With r²SCAN, we obtain for NiVO4 (C2/c) a ρ of 4.35 g/cm3, a signed distance to the hull of all other phases (positive above) of 61 meV per atom and a cohesive energy E_c of 5.30 eV/atom.

With r²SCAN, we obtain for PrTiGe (P4/nmm, no. 129) a ρ of 6.26 g/cm3, a signed distance to the hull of all other phases (positive above) of 6 meV per atom and a density of states at the Fermi energy of 0.50 per eV per atom.

Calculations on Ni2GaGe (P21/m) with r2SCAN+rVV10 yield a ρ of 8.27 g/cm3, a signed distance to the hull of all other phases (positive above) of 60 meV per atom, a cohesive energy E_c of 4.52 eV/atom and a density of states at the Fermi energy of 0.32 per eV per atom.

Calculations on Ruddlesden-Popper Ba2ZrS4 with r²SCAN yield a ρ of 4.18 g/cm3, a signed distance to the hull of all other phases (positive above) of -3 meV per atom and a cohesive energy E_c of 5.31 eV/atom.